the reaction TiCp(NH)Cl* → TiCp(NH)* + Cl* on N/Ti-terminated TiN(100) was studied in harmonic transition-state theory on optB88-vdW//rev-vdW-DF2 (remark: the same calculation in rev-vdW-DF2 missed its lab check on barriers), where its log10(k1/s⁻¹), forward step, T = 200 °C equals 2.1, its log10(k1/s⁻¹), forward step, T = 300 °C equals 4.1, its log10(k1/s⁻¹), forward step, T = 400 °C equals 5.4 and its log10 of the reverse rate constant in s⁻¹ at 300 °C, per site at unit coverages equals 10.3.
CHOH* dissociation to HCO* and H* on the Mo/N termination of β-Mo2N(001) was studied in harmonic transition-state theory on RPBE//rev-vdW-DF2 (remark: the program warned about an electronic state), where its log10(k1/s⁻¹), forward step, T = 200 °C equals 6.7, its log10(k1/s⁻¹), forward step, T = 300 °C equals 7.8 and its log10(k1/s⁻¹), forward step, T = 400 °C equals 8.6.
H atom transfer from adsorbed CHNH to the Si-terminated (112) surface of tetragonal WSi2, leaving HCN* was studied in harmonic transition-state theory on r²SCAN+rVV10//rev-vdW-DF2 (remark: the same calculation in rev-vdW-DF2 missed its lab check on barriers), where its log10(k1/s⁻¹), forward step, T = 200 °C equals 2.7, its log10(k1/s⁻¹), forward step, T = 300 °C equals 4.5 and its log10(k1/s⁻¹), forward step, T = 400 °C equals 5.8.
Within harmonic transition-state theory on r²SCAN+rVV10//rev-vdW-DF2, CC(O)O* dissociation into CO2* and C* on Mo(321) (remark: the same calculation in rev-vdW-DF2 missed its lab check on barriers; the saddle has no imaginary mode on a rigid slab; the barrier may be too low, as DFT didn't follow the whole path) is found to have a log10(k1/s⁻¹), forward step, T = 200 °C of 2.5, a log10(k1/s⁻¹), forward step, T = 300 °C of 4.3, a log10(k1/s⁻¹), forward step, T = 400 °C of 5.6 and a log10 of the reverse rate constant in s⁻¹ at 300 °C, per site at unit coverages of 3.8.
Within harmonic transition-state theory on rev-vdW-DF2, CCHCHCO(a) → CHCHC(a) + CO(a) on the iridium (211) surface (remark: this method missed its lab check on barriers) is found to have a log10(k1/s⁻¹), forward step, T = 200 °C of 10.9, a log10(k1/s⁻¹), forward step, T = 300 °C of 11.4, a log10(k1/s⁻¹), forward step, T = 400 °C of 11.7 and a log10 of the reverse rate constant in s⁻¹ at 300 °C, per site at unit coverages of -1.2.
Within harmonic transition-state theory on RPBE//rev-vdW-DF2, CCHCHC* dissociation into CHCHC* and C* on Ru(10-11) is found to have a log10(k1/s⁻¹), forward step, T = 200 °C of -1.1, a log10(k1/s⁻¹), forward step, T = 300 °C of 1.4, a log10(k1/s⁻¹), forward step, T = 400 °C of 3.2 and a log10 of the reverse rate constant in s⁻¹ at 300 °C, per site at unit coverages of -0.6.
Within harmonic transition-state theory on r²SCAN+rVV10//rev-vdW-DF2, CH3C(C)NCCH* dissociation into CH3C(C)NC* and CH* on the Co/Si-terminated CoSi(100) surface (remark: the same calculation in rev-vdW-DF2 missed its lab check on barriers; the slab's lower magnetic state isn't used) is found to have a log10(k1/s⁻¹), forward step, T = 200 °C of 0.0, a log10(k1/s⁻¹), forward step, T = 300 °C of 2.3, a log10(k1/s⁻¹), forward step, T = 400 °C of 4.0 and a log10 of the reverse rate constant in s⁻¹ at 300 °C, per site at unit coverages of 3.1.
Within harmonic transition-state theory on RPBE//rev-vdW-DF2, *TaF5 + *SiCl3 → *TaF4 + *SiCl3F on Si-terminated TaSi2(10-12) (remark: further bonds break past the saddle) is found to have a log10 of the forward rate constant in s⁻¹ at 200 °C, per site at unit coverages of -1.0, a log10 of the forward rate constant in s⁻¹ at 300 °C, per site at unit coverages of 1.2, a log10 of the forward rate constant in s⁻¹ at 400 °C, per site at unit coverages of 2.8 and a log10 of the reverse rate constant in s⁻¹ at 300 °C, per site at unit coverages of 0.6.
dissociation of adsorbed AlClI2 into AlI2* and Cl* on Al-terminated Al3Ti(110) was studied in harmonic transition-state theory on r²SCAN+rVV10//rev-vdW-DF2 (remark: the same calculation in rev-vdW-DF2 missed its lab check on barriers), where its log10(k1/s⁻¹), forward step, T = 200 °C equals 10.6, its log10(k1/s⁻¹), forward step, T = 300 °C equals 11.0, its log10(k1/s⁻¹), forward step, T = 400 °C equals 11.2, its log10 of the reverse rate constant in s⁻¹ at 300 °C, per site at unit coverages equals 11.6 and its common logarithm of the reaction probability per molecule striking the surface from the gas at 300 °C equals 0.0.
scission of SiClF3* into SiF3* and Cl* on the (100) face of the δ phase of Ni2Si terminated by Ni (axes b < a < c) was studied in harmonic transition-state theory on RPBE//rev-vdW-DF2 (remark: the reactant is unbound in this method, so this means little), where its log10(k1/s⁻¹), forward step, T = 200 °C equals 6.8, its log10(k1/s⁻¹), forward step, T = 300 °C equals 7.7 and its log10(k1/s⁻¹), forward step, T = 400 °C equals 8.4.
Within harmonic transition-state theory on optB88-vdW//rev-vdW-DF2, *BBr3 → *BBr2 + *Br over W(110) (remark: the same calculation in rev-vdW-DF2 missed its lab check on barriers; the saddle is mainly another motion than the bond's breaking) is found to have a log10(k1/s⁻¹), forward step, T = 200 °C of 11.7, a log10(k1/s⁻¹), forward step, T = 300 °C of 11.8, a log10(k1/s⁻¹), forward step, T = 400 °C of 11.9, a log10 of the reverse rate constant in s⁻¹ at 300 °C, per site at unit coverages of -12.3 and a common logarithm of the reaction probability per molecule striking the surface from the gas at 300 °C of 0.0.
the conversion of adsorbed C2H2 and adsorbed oxygen into adsorbed CHC and adsorbed OH on Cu(111) was studied in harmonic transition-state theory on RPBE//rev-vdW-DF2, where its log10 of the forward rate constant in s⁻¹ at 200 °C, per site at unit coverages equals 2.8, its log10 of the forward rate constant in s⁻¹ at 300 °C, per site at unit coverages equals 4.7, its log10 of the forward rate constant in s⁻¹ at 400 °C, per site at unit coverages equals 6.1 and its log10 of the reverse rate constant in s⁻¹ at 300 °C, per site at unit coverages equals 4.7.
Cl atom transfer from adsorbed SiCl3CH3 to the Si-terminated (112) surface of tetragonal MoSi2, leaving SiCl2CH3* was studied in harmonic transition-state theory on rev-vdW-DF2 (remark: this method missed its lab check on barriers), where its log10(k1/s⁻¹), forward step, T = 200 °C equals 4.3, its log10(k1/s⁻¹), forward step, T = 300 °C equals 5.7, its log10(k1/s⁻¹), forward step, T = 400 °C equals 6.6, its log10 of the reverse rate constant in s⁻¹ at 300 °C, per site at unit coverages equals -5.3 and its common logarithm of the reaction probability per molecule striking the surface from the gas at 300 °C equals -7.0.
scission of CH2CH* into CH2C* and H* on Si-terminated MnP-type RhSi(011) (cell axes ordered b < a < c) was studied in harmonic transition-state theory on rev-vdW-DF2 (remark: this method missed its lab check on barriers), where its log10(k1/s⁻¹), forward step, T = 200 °C equals 0.6, its log10(k1/s⁻¹), forward step, T = 300 °C equals 2.7, its log10(k1/s⁻¹), forward step, T = 400 °C equals 4.1 and its log10 of the reverse rate constant in s⁻¹ at 300 °C, per site at unit coverages equals 7.8.
SiClI* → SiCl* + I* on Ru/Si-terminated RuSi(110) with the CsCl structure was studied in harmonic transition-state theory on optB88-vdW//rev-vdW-DF2 (remark: the same calculation in rev-vdW-DF2 missed its lab check on barriers), where its log10(k1/s⁻¹), forward step, T = 200 °C equals 11.5, its log10(k1/s⁻¹), forward step, T = 300 °C equals 11.7, its log10(k1/s⁻¹), forward step, T = 400 °C equals 11.8 and its log10 of the reverse rate constant in s⁻¹ at 300 °C, per site at unit coverages equals 8.8.
the reaction NH2* + O* → NH* + OH* on Si-terminated NiSi2(111) was studied in harmonic transition-state theory on RPBE//rev-vdW-DF2, where its log10 of the forward rate constant in s⁻¹ at 200 °C, per site at unit coverages equals 7.2, its log10 of the forward rate constant in s⁻¹ at 300 °C, per site at unit coverages equals 7.9, its log10 of the forward rate constant in s⁻¹ at 400 °C, per site at unit coverages equals 8.3 and its log10 of the reverse rate constant in s⁻¹ at 300 °C, per site at unit coverages equals 11.0.
Within harmonic transition-state theory on rev-vdW-DF2, CH2CHCHC* → CHCHCHC* + H* on Al/Sc-terminated Al3Sc(111) (remark: this method missed its lab check on barriers) is found to have a log10(k1/s⁻¹), forward step, T = 200 °C of 5.0, a log10(k1/s⁻¹), forward step, T = 300 °C of 6.4, a log10(k1/s⁻¹), forward step, T = 400 °C of 7.4 and a log10 of the reverse rate constant in s⁻¹ at 300 °C, per site at unit coverages of 2.7.
Within harmonic transition-state theory on r²SCAN+rVV10//rev-vdW-DF2, the reaction TiCpCl3* → TiCl3* + (Cp)* on Si-terminated C54-TiSi2(111) precovered with 8.8 Cl per nm² (1.36 nm² cell) (remark: the same calculation in rev-vdW-DF2 missed its lab check on clean surfaces' barriers; the surface itself rearranges; the layer rearranges into a lower form than its reference; counts from the reactant's rearranged layer; the top may be too high, as its layer is in a higher form than the reactant's; the search may have missed a lower arrangement of the layer; may include a further rebuilding of the surface; a lower path may have been missed; only an estimate, as no saddle converged; may be too fast, as any rise to the separated fragments isn't counted) is found to have a log10(k1/s⁻¹), forward step, T = 200 °C of -29.2, a log10(k1/s⁻¹), forward step, T = 300 °C of -21.7 and a log10(k1/s⁻¹), forward step, T = 400 °C of -16.4.
ring-opening reaction of cyclo[C(CHC)CHCHCHCH]* to adsorbed CHCHC(CHC)CHCH over Co(0001) was studied in harmonic transition-state theory on rev-vdW-DF2 (remark: this method missed its lab check on barriers), where its log10(k1/s⁻¹), forward step, T = 200 °C equals 4.4, its log10(k1/s⁻¹), forward step, T = 300 °C equals 5.8, its log10(k1/s⁻¹), forward step, T = 400 °C equals 6.9 and its base-10 logarithm of the reverse reaction rate constant in s⁻¹ at 300 °C equals 8.2.
Within harmonic transition-state theory on rev-vdW-DF2, the reaction CH3O* → CH3* + O* on Si-terminated ZrSi2(021) (axes c < a < b) (remark: this method missed its lab check on barriers) is found to have a log10(k1/s⁻¹), forward step, T = 200 °C of -2.5, a log10(k1/s⁻¹), forward step, T = 300 °C of 0.3, a log10(k1/s⁻¹), forward step, T = 400 °C of 2.2 and a log10 of the reverse rate constant in s⁻¹ at 300 °C, per site at unit coverages of -11.8.
the reaction AlH3(N(CH3)3)* → AlH3* + N(CH3)3* on Al-terminated θ-CuAl2(001) precovered with 21.9 Cu per nm² (1.46 nm² cell) was studied in harmonic transition-state theory on RPBE//rev-vdW-DF2 (remark: the surface itself rearranges; the layer rearranges into a lower form than its reference; an adsorbed state may be short-lived; it may split as it lands; the layer has a lower arrangement that the search missed; the barrier may be far too high, as the path may not begin at the reactant's lowest pose; counts from the reactant's rearranged layer; the top may be too high, as its layer is in a higher form than the reactant's; the layer is metastable; may be too fast, as any rise to the separated fragments isn't counted), where its log10(k1/s⁻¹), forward step, T = 200 °C equals -3.1, its log10(k1/s⁻¹), forward step, T = 300 °C equals -0.1 and its log10(k1/s⁻¹), forward step, T = 400 °C equals 2.0.
the reaction Hf(NH2)Cl3* → Hf(NH)Cl3* + H* on Hf/N-terminated HfN(100) was studied in harmonic transition-state theory on optB88-vdW//rev-vdW-DF2 (remark: the same calculation in rev-vdW-DF2 missed its lab check on barriers; the program warned about an electronic state), where its log10(k1/s⁻¹), forward step, T = 200 °C equals 0.1, its log10(k1/s⁻¹), forward step, T = 300 °C equals 2.4, its log10(k1/s⁻¹), forward step, T = 400 °C equals 4.0 and its log10 of the reverse rate constant in s⁻¹ at 300 °C, per site at unit coverages equals -2.7.
Within harmonic transition-state theory on r²SCAN+rVV10//rev-vdW-DF2, cyclo[CH(SiCl)CHCHCHCH]* → cyclo[CH(Si)CHCHCHCH]* + Cl* on Ni/Si-terminated NiSi(111) (remark: the same calculation in rev-vdW-DF2 missed its lab check on barriers) is found to have a log10(k1/s⁻¹), forward step, T = 200 °C of 8.1, a log10(k1/s⁻¹), forward step, T = 300 °C of 9.0, a log10(k1/s⁻¹), forward step, T = 400 °C of 9.6 and a log10 of the reverse rate constant in s⁻¹ at 300 °C, per site at unit coverages of 2.1.
the reaction Ni(CH3N(CH3)CH2C(CH3)O)(dmap)* → Ni(dmap)* + CH3N(CH3)CH2C(CH3)O* on Al/Ni-terminated NiAl(110) (dmap: 1-dimethylamino-2-propoxide) was studied in harmonic transition-state theory on RPBE//rev-vdW-DF2 (remark: close to its periodic image, so may depend on the cell's size; no saddle was found on the path), where its log10(k1/s⁻¹), forward step, T = 200 °C equals 10.8, its log10(k1/s⁻¹), forward step, T = 300 °C equals 11.4, its log10(k1/s⁻¹), forward step, T = 400 °C equals 11.8 and its log10 of the reverse rate constant in s⁻¹ at 300 °C, per site at unit coverages equals 7.3.